{"compound": "Ba2Rh12Si7 (barium rhodium silicide)", "space_group": "P-6", "method": "DFT (r2SCAN)", "abs. cross section per particle volume (small sphere in water, 400–700 nm) [μm²/μm³]": 16, "abs. cross section per particle volume (small sphere in water, 700–1350 nm) [μm²/μm³]": 4.7}
{"compound": "intermetallic La3NiIr2Zn3", "space_group": "P-62m", "method": "DFT (r2SCAN)", "abs. cross section per particle volume (small sphere in water, 400–700 nm) [μm²/μm³]": 14, "abs. cross section per particle volume (small sphere in water, 700–1350 nm) [μm²/μm³]": 4.9}
{"compound": "intermetallic Sr2AgHg", "space_group": "Amm2", "method": "DFT (r2SCAN)", "abs. cross section per particle volume (small sphere in water, 400–700 nm) [μm²/μm³]": 43, "abs. cross section per particle volume (small sphere in water, 700–1350 nm) [μm²/μm³]": 5.5}
{"compound": "intermetallic Ti4MoPd", "space_group": "P4/mmm", "method": "DFT (r2SCAN)", "abs. cross section per particle volume (small sphere in water, 400–700 nm) [μm²/μm³]": 14, "abs. cross section per particle volume (small sphere in water, 700–1350 nm) [μm²/μm³]": 3.9}
{"compound": "CaIr4B4 (calcium iridium boride)", "space_group": "P42/nmc", "method": "DFT (r2SCAN)", "abs. cross section per particle volume (small sphere in water, 400–700 nm) [μm²/μm³]": 13, "abs. cross section per particle volume (small sphere in water, 700–1350 nm) [μm²/μm³]": 5.2}
{"compound": "NdRh2P2", "space_group": "P4/nmm", "method": "DFT (r2SCAN)", "abs. cross section per particle volume (small sphere in water, 400–700 nm) [μm²/μm³]": 15, "abs. cross section per particle volume (small sphere in water, 700–1350 nm) [μm²/μm³]": 6.4}
{"compound": "Fe2WSi (iron tungsten silicide)", "space_group": "P4/mmm", "method": "DFT (r2SCAN)", "abs. cross section per particle volume (small sphere in water, 400–700 nm) [μm²/μm³]": 12, "abs. cross section per particle volume (small sphere in water, 700–1350 nm) [μm²/μm³]": 3.9}
{"compound": "intermetallic LaCu2Al2", "space_group": "I4/mmm", "method": "DFT (r2SCAN)", "abs. cross section per particle volume (small sphere in water, 400–700 nm) [μm²/μm³]": 23, "abs. cross section per particle volume (small sphere in water, 700–1350 nm) [μm²/μm³]": 6.2}
{"compound": "intermetallic Ag2Zn3Al", "space_group": "C2/c", "method": "DFT (r2SCAN)", "abs. cross section per particle volume (small sphere in water, 400–700 nm) [μm²/μm³]": 9.3, "abs. cross section per particle volume (small sphere in water, 700–1350 nm) [μm²/μm³]": 2.0}
{"compound": "Ho3Pt2Ga9", "space_group": "Immm", "method": "DFT (r2SCAN)", "abs. cross section per particle volume (small sphere in water, 400–700 nm) [μm²/μm³]": 12, "abs. cross section per particle volume (small sphere in water, 700–1350 nm) [μm²/μm³]": 4.3}
{"compound": "BaPt6B2 (barium platinum boride)", "space_group": "P6/mmm", "method": "DFT (r2SCAN)", "abs. cross section per particle volume (small sphere in water, 400–700 nm) [μm²/μm³]": 17, "abs. cross section per particle volume (small sphere in water, 700–1350 nm) [μm²/μm³]": 6.9}
{"compound": "CaIrZnGe (calcium iridium zinc germanide)", "space_group": "R3m", "method": "DFT (r2SCAN)", "abs. cross section per particle volume (small sphere in water, 400–700 nm) [μm²/μm³]": 24, "abs. cross section per particle volume (small sphere in water, 700–1350 nm) [μm²/μm³]": 6.0}
{"compound": "BaRuRhGe2 (barium ruthenium rhodium germanide)", "space_group": "I-4m2", "method": "DFT (r2SCAN)", "abs. cross section per particle volume (small sphere in water, 400–700 nm) [μm²/μm³]": 16, "abs. cross section per particle volume (small sphere in water, 700–1350 nm) [μm²/μm³]": 7.0}
{"compound": "La2RhIr3", "space_group": "R-3m", "method": "DFT (r2SCAN)", "abs. cross section per particle volume (small sphere in water, 400–700 nm) [μm²/μm³]": 13, "abs. cross section per particle volume (small sphere in water, 700–1350 nm) [μm²/μm³]": 2.5}
{"compound": "intermetallic Mg2Ag3", "space_group": "I4/mmm", "method": "DFT (r2SCAN)", "abs. cross section per particle volume (small sphere in water, 400–700 nm) [μm²/μm³]": 20, "abs. cross section per particle volume (small sphere in water, 700–1350 nm) [μm²/μm³]": 1.3}
{"compound": "intermetallic Ti2Nb2Rh", "space_group": "I4/mmm", "method": "DFT (r2SCAN)", "abs. cross section per particle volume (small sphere in water, 400–700 nm) [μm²/μm³]": 13, "abs. cross section per particle volume (small sphere in water, 700–1350 nm) [μm²/μm³]": 2.9}